{"compound": "AgCl6CoCs2", "space_group": "P-3m1, no. 164", "system": "at the lattice parameters of Rb2AgCoCl6", "method": "HSE06", "calculated direct band gap [eV]": 2.439}
{"compound": "La2MgO6Sn", "space_group": "R-3, no. 148", "method": "HSE06", "calculated direct band gap [eV]": 6.153}
{"compound": "tetrafluorosilane", "space_group": "C2/c, no. 15", "method": "rev-vdW-DF2", "calculated direct band gap [eV]": 7.652}
{"compound": "C12H30I4N2", "space_group": "C2/m, no. 12", "method": "r2SCAN+D3(BJ)-ATM", "calculated direct band gap [eV]": 2.356}
{"compound": "LiO4ScZn2", "space_group": "I-42m, no. 121", "method": "r2SCAN0", "calculated direct band gap [eV]": 5.585}
{"compound": "Si3GeC2", "space_group": "Cmc21", "method": "HSEsol", "calculated direct band gap [eV]": 2.079}
{"compound": "hafnium triselenide", "space_group": "Cmcm, no. 63", "system": "(010) in-plane biaxial strain of +1%, no out-of-plane cell relaxation", "method": "HSE03", "calculated direct band gap [eV]": 1.089}
{"compound": "C4H4N8", "space_group": "P2_1/c, no. 14", "method": "HSE06+D3(BJ)", "calculated direct band gap [eV]": 3.521}
{"compound": "C6H16I2N2Pd", "space_group": "C2/c, no. 15", "method": "rVV10", "calculated direct band gap [eV]": 1.487}
{"compound": "F4KLa", "space_group": "P4/mmm, no. 123", "system": "at the lattice parameters of LaAgF4", "method": "TASK", "calculated direct band gap [eV]": 8.642}
{"compound": "LaGaN2", "space_group": "P3121", "system": "-1.2% uniaxial strain along [0001]", "method": "r2SCAN", "calculated direct band gap [eV]": 3.249}
{"compound": "Bi3SbO2S4", "space_group": "Cm", "system": "at 3 GPa", "method": "HSE06", "calculated direct band gap [eV]": 1.811}